ωB97M-V/SMD//B3LYP-D4 with no outer waters gives [Ru(C3H3O4)(H2O)4]²⁺ in aqueous solution (octahedral, doublet, ligand bound by 2 carboxyl O, protonated at carboxyl O; ligand, in any protonation state: malonate) a HOMO energy of -10.185 eV, a LUMO energy (may be a diffuse state) of -1.526 eV, a continuum solvation energy of -1004.8 kJ/mol and a dipole moment (about the center of mass) of 20.53 D.
HSE06 hybrid DFT gives gold incorporated on the indium sublattice (AuIn) in cubic indium(III) arsenide (space group F-43m, cubic) (remark: a charge may not be stable; this method missed its lab check) a highest stable charge of 0.00 e and a lowest stable charge of -1 e.
transition-state theory on r2SCAN+rVV10 (no better than guessing on published processes) predicts that the initial uptake of bis(cyclopentadienyl)ruthenium after the inhibitor butanal (100 Pa; a layer with a one-molecule gap in each cell wherever it stays) on bare Ru(0001) against SiOCH (modelled by methylated amorphous SiO2 with 2.8 Si-CH3 and 1.4 OH per nm²) (precursor pressure at the surface 10 Pa) (remark: this method missed its lab check on sticking probabilities; first steps on ideal surfaces, not a film's selectivity; one patch of a glass that a learned potential made; the slab may have a lower form; this approach missed its lab check on selectivity; uptake on Ru(0001) may be too high; uptake on SiOCH may be too low) has a log10 of the uptake rate on Ru(0001) over that on SiOCH (150 °C) of 23.9, a log10 of the uptake rate on Ru(0001) over that on SiOCH (250 °C) of 19.2 and a log10 of the uptake rate on Ru(0001) over that on SiOCH (350 °C) of 16.1.
r2SCAN meta-GGA predicts that an O atom (bonded to 2 In and 2 Zn; 3.99 Å from the defect) at an O vacancy (charge +2; the missing O was bonded to 3 In; nearest metals In at 2.3 Å, In at 2.6 Å, In at 2.6 Å, Zn at 2.9 Å and In at 2.9 Å) in In-Ga-Zn oxide (amorphous, 5:1:3 metal atomic ratio) (remark: not checked against measurements; a learned potential made the glass; without the cell's charged background, about 0.2 eV higher per unit of positive charge; with the core hole its sign may differ) has an initial-state O 1s binding-energy shift (relative to its element's mean in the defect-free film) of 0.03 eV and an initial-state O 1s binding-energy shift (relative to the same atom without the defect) of 0.07 eV.
HSE06 ΔSCF on r2SCAN geometries gives an O atom (neighbours In at 2.05 Å (which has 5 O), In at 2.15 Å (5 O), Zn at 2.20 Å (4 O), In at 2.23 Å (6 O); 2.61 Å from the defect) at interstitial H (charge -1; as H on metal; nearest metals Zn at 1.7 Å, In at 1.9 Å, In at 2.6 Å, Zn at 2.7 Å and In at 3.0 Å) in In-Ga-Zn oxide (amorphous, 2:1:1 metal atomic ratio) (remark: not checked against measurements; a learned potential made the glass; usually not the lowest form at this charge; without the cell's charged background, about 0.2 eV higher per unit of positive charge) a core-level O 1s binding-energy shift (relative to its element's mean in the defect-free film) of -0.47 eV.
HSE06 hybrid DFT gives carbon incorporated on the oxygen sublattice (CO) in monoclinic gallium(III) oxide (O site surrounded by 3 Ga atoms averaging 1.87 Å away, m_tot(q = 0) = 0 μB, m_tot(q = -1) = 1 μB) (remark: one vibration describes it poorly; the host also self-traps holes; such values missed their lab check) an emission width at 0 K (hole capture at charge -1) of 0.42 eV.
HSE06 hybrid DFT gives tetragonal (P42/nmc) HfO2 with Sr on 6.25% of the cation sites and compensating vacancies on 3.12% of the O sites (stress-free, one quasi-random Hf30Sr2O62 cell) (remark: the same calculation in r2SCAN+rVV10 missed its lab check; the tetragonal cell is distorted, and is tetragonal only on average; linear only in small fields) a mean static permittivity (at fixed strain) of 28.7, a lowest principal static permittivity (at fixed strain) of 27.2, a middle principal static permittivity (at fixed strain) of 28.6 and a highest principal static permittivity (at fixed strain) of 30.2.
a collision-limit estimate on CCSD(T)//PBE0-D3(BJ) predicts that the gas-phase reaction BH2(CF3) → BH(CF3) + H (remark: not checked against measurements) has a log10 of an upper bound on the high-pressure rate constant in s⁻¹ (200 °C) of -32.6, a log10 of an upper bound on the high-pressure rate constant in s⁻¹ (300 °C) of -23.9 and a log10 of an upper bound on the high-pressure rate constant in s⁻¹ (400 °C) of -17.9.